{"compound": "PtCo3Si4", "space_group": "R3, rhombohedral", "method": "DFT (PBE)", "N(E) within ~0.2 eV of E_F [states/eV per atom]": 0.441}
{"compound": "In2Ag2Sb", "space_group": "Cm, monoclinic", "method": "AM05", "N(E) within ~0.2 eV of E_F [states/eV per atom]": 0.367}
{"compound": "LuBiTi2O6", "space_group": "P4/mmm", "method": "DFT (PBE)", "N(E) within ~0.2 eV of E_F [states/eV per atom]": 0.587}
{"compound": "tetra-auricupride (CuAu)", "system": "+1% biaxial strain in the (001) plane, other dimensions held", "method": "DFT (PBEsol)", "N(E) within ~0.2 eV of E_F [states/eV per atom]": 0.300, "average in-plane normal stress (+ tensile, − compressive) [GPa]": 3.486}